First-principles data

TiCr2Se4 in C2/m was studied in r2SCAN, where its shear modulus G equals 44.1 GPa, its Young's modulus E equals 110 GPa, its Poisson's ratio ν equals 0.25, its crystallographic density Dx equals 5.46 g/cc, its bulk modulus of elasticity equals 72.5 GPa and its AU equals 0.16.

Within r2SCAN, Sc2TiInN in P4/mmm is found to have a shear modulus G of 84.9 GPa, a Young's modulus E of 207 GPa, a Poisson's ratio ν of 0.22, a crystallographic density Dx of 5.30 g/cc, a bulk modulus of elasticity of 121 GPa and an AU of 0.04.

Within r2SCAN, GaNi7As2 in I4/mmm is found to have a shear modulus G of 68.8 GPa, a Young's modulus E of 183 GPa, a Poisson's ratio ν of 0.33, a crystallographic density Dx of 8.50 g/cc, a bulk modulus of elasticity of 181 GPa and an AU of 0.99.

Within r2SCAN+rVV10, Al4BaTe7 in Pc is found to have a shear modulus G of 12.9 GPa, a Young's modulus E of 33.6 GPa, a Poisson's ratio ν of 0.30, a crystallographic density Dx of 4.69 g/cc, a bulk modulus of elasticity of 27.3 GPa and an AU of 0.71.

In experiments on Ni0.8Mo0.2 (alloy, Fm-3m), the Young's modulus is 189 GPa (film, electrodeposited, 29 wt% Mo, about 6 nm grains, nanoindentation). Within r2SCAN, beta-Ni4Mo is found to have a shear modulus G of 97.4 GPa, a Young's modulus E of 258 GPa, a Poisson's ratio ν of 0.33, a crystallographic density Dx of 9.70 g/cc, a bulk modulus of elasticity of 249 GPa and an AU of 1.1.

Within r2SCAN, Ga4Pd3Ni in R3 is found to have a shear modulus G of 57.7 GPa, a Young's modulus E of 153 GPa, a Poisson's ratio ν of 0.33, a crystallographic density Dx of 9.62 g/cc, a bulk modulus of elasticity of 151 GPa and an AU of 0.05.

Ga5CoY in P4/mmm was studied in r2SCAN, where its shear modulus G equals 61.3 GPa, its Young's modulus E equals 152 GPa, its Poisson's ratio ν equals 0.24, its crystallographic density Dx equals 6.96 g/cc, its bulk modulus of elasticity equals 96.5 GPa and its AU equals 0.08.

Within r2SCAN, ZnPt6Sc in P4/mmm is found to have a shear modulus G of 89.8 GPa, a Young's modulus E of 238 GPa, a Poisson's ratio ν of 0.32, a crystallographic density Dx of 17.4 g/cc, a bulk modulus of elasticity of 227 GPa and an AU of 0.37.

Within r2SCAN, Ti2FeAl3 in P63/mmc is found to have a shear modulus G of 99.0 GPa, a Young's modulus E of 235 GPa, a Poisson's ratio ν of 0.19, a crystallographic density Dx of 4.28 g/cc, a bulk modulus of elasticity of 126 GPa and an AU of 0.00.

VZnP2O7 in P21/c was studied in r2SCAN+U, where its shear modulus G equals 59.9 GPa, its Young's modulus E equals 156 GPa, its Poisson's ratio ν equals 0.30, its crystallographic density Dx equals 3.90 g/cc, its bulk modulus of elasticity equals 129 GPa and its AU equals 0.73.

Within r2SCAN+rVV10, La6SnP2Te3 in C2/m is found to have a shear modulus G of 34.8 GPa, a Young's modulus E of 88.0 GPa, a Poisson's ratio ν of 0.27, a crystallographic density Dx of 6.04 g/cc, a bulk modulus of elasticity of 62.5 GPa and an AU of 1.7.

Within r2SCAN, AlNi3Ca3 in Cmcm is found to have a shear modulus G of 29.1 GPa, a Young's modulus E of 75.2 GPa, a Poisson's ratio ν of 0.29, a crystallographic density Dx of 3.82 g/cc, a bulk modulus of elasticity of 59.3 GPa and an AU of 0.13.

La2CaO4 in Fd-3m was studied in r2SCAN, where its shear modulus G equals 37.0 GPa, its Young's modulus E equals 98.4 GPa, its Poisson's ratio ν equals 0.33, its crystallographic density Dx equals 4.86 g/cc, its bulk modulus of elasticity equals 95.8 GPa and its AU equals 0.09.

C12H10B2N2O2 in P21/c was studied in r2SCAN+rVV10, where its shear modulus G equals 6.0 GPa, its Young's modulus E equals 15.9 GPa, its Poisson's ratio ν equals 0.32, its crystallographic density Dx equals 1.47 g/cc, its bulk modulus of elasticity equals 13.7 GPa and its AU equals 2.6.

Within r2SCAN, CuTiLa2As2O2 in P-4m2 is found to have a shear modulus G of 44.9 GPa, a Young's modulus E of 114 GPa, a Poisson's ratio ν of 0.28, a crystallographic density Dx of 6.26 g/cc, a bulk modulus of elasticity of 83.3 GPa and an AU of 0.41.

spinel CoNi2S4 was studied in r2SCAN, where its shear modulus G equals 44.7 GPa, its Young's modulus E equals 115 GPa, its Poisson's ratio ν equals 0.28, its crystallographic density Dx equals 4.71 g/cc, its bulk modulus of elasticity equals 87.9 GPa and its AU equals 0.07.

Rh2SiAs in Pmc21 was studied in r2SCAN, where its shear modulus G equals 94.5 GPa, its Young's modulus E equals 243 GPa, its Poisson's ratio ν equals 0.29, its crystallographic density Dx equals 8.71 g/cc, its bulk modulus of elasticity equals 189 GPa and its AU equals 0.17.

TaMnZn2O6 in P1 was studied in r2SCAN+U, where its shear modulus G equals 77.5 GPa, its Young's modulus E equals 203 GPa, its Poisson's ratio ν equals 0.31, its crystallographic density Dx equals 7.15 g/cc, its bulk modulus of elasticity equals 171 GPa and its AU equals 0.31.

Within r2SCAN, Zn2Rh2Y in P4/mbm is found to have a shear modulus G of 56.6 GPa, a Young's modulus E of 150 GPa, a Poisson's ratio ν of 0.32, a crystallographic density Dx of 8.85 g/cc, a bulk modulus of elasticity of 141 GPa and an AU of 0.26.

AlGaBaS4 in P4/nbm was studied in r2SCAN+rVV10, where its shear modulus G equals 21.2 GPa, its Young's modulus E equals 53.5 GPa, its Poisson's ratio ν equals 0.26, its crystallographic density Dx equals 3.38 g/cc, its bulk modulus of elasticity equals 36.5 GPa and its AU equals 0.56.

Al4La2O9 in Pbam was studied in r2SCAN, where its shear modulus G equals 75.1 GPa, its Young's modulus E equals 190 GPa, its Poisson's ratio ν equals 0.27, its crystallographic density Dx equals 4.84 g/cc, its bulk modulus of elasticity equals 136 GPa and its AU equals 0.31.

Zn3Pd2 in R-3m was studied in r2SCAN, where its shear modulus G equals 40.3 GPa, its Young's modulus E equals 110 GPa, its Poisson's ratio ν equals 0.37, its crystallographic density Dx equals 9.67 g/cc, its bulk modulus of elasticity equals 137 GPa and its AU equals 6.4.

Ag2CaSr in Amm2 was studied in r2SCAN, where its shear modulus G equals 15.2 GPa, its Young's modulus E equals 39.7 GPa, its Poisson's ratio ν equals 0.30, its crystallographic density Dx equals 4.87 g/cc, its bulk modulus of elasticity equals 33.3 GPa and its AU equals 0.37.

CoMn4V5 in P4/mmm was studied in r2SCAN, where its shear modulus G equals 86.5 GPa, its Young's modulus E equals 204 GPa, its Poisson's ratio ν equals 0.18, its crystallographic density Dx equals 6.88 g/cc, its bulk modulus of elasticity equals 107 GPa and its AU equals 0.06.